## adsorbed N<sub>2</sub> on Ir(111) (cyclopentadienyl precoverage 1.9 nm⁻²), cell cross-section 1.61 nm^2
optB88-vdW//rev-vdW-DF2 results
remark: the same calculation in rev-vdW-DF2 missed its lab check on clean surfaces; the layer has a lower arrangement that the search missed; the clean surface's cell may differ in width
change in adsorption energy from the clean surface (positive if weaker): 0.01 eV